Computed values

1. manganese dihydrogen pyrophosphate (C2/c, no. 15): r2SCAN+U nearest neighbours (H–O) 1.01 Å, nearest neighbours (P–O) 1.48 Å, nearest neighbours (Mn–O) 2.07 Å
2. S5SrU2 (P2_1/c, no. 14): r2SCAN nearest neighbours (U–S) 2.66 Å, nearest neighbours (Sr–S) 3.00 Å
3. eta carbide (Fe2C): r2SCAN nearest neighbours (Fe–C) 1.91 Å
4. CdO14P4V2 (P-1, no. 2): r2SCAN+U nearest neighbours (P–O) 1.49 Å, nearest neighbours (V–O) 1.93 Å, nearest neighbours (Cd–O) 2.33 Å